DFT results

We ran HSE06 on Al2O3/Al0.25Ga0.75N(0001) interface with a nearby aluminum vacancy (4.1 Å into the Al0.25Ga0.75N from interface 2, the N face, (000-1), of Al0.25Ga0.75N against Al2O3, at a site bonded to 4 N) (remark: one site in one model; a metastable level; the defect moves or rebonds away from this site; this method missed its lab check) and found that its (+3/+2) charge transition level above the VBM of Al0.25Ga0.75N is 1.09 eV, its energy from the +3/+2 defect transition level up to the Al0.25Ga0.75N CBM is 2.62 eV, its defect level (+3/+2) above EV of a-Al2O3 is 2.13 eV and its trap level (+3/+2) below EC of a-Al2O3 is 3.30 eV.

We ran TASK on an N dangling bond (backed by two Si) near the interface of Si3N4 on the polar faces of Al0.25Ga0.75N (1.8 Å into the amorphous Si3N4 from interface 2, the N face, (000-1), of Al0.25Ga0.75N against Si3N4) (remark: one site in one model; the same calculation in HSE06 missed its lab check) and found that its (0/-1) charge transition level above the VBM of Al0.25Ga0.75N is 1.20 eV.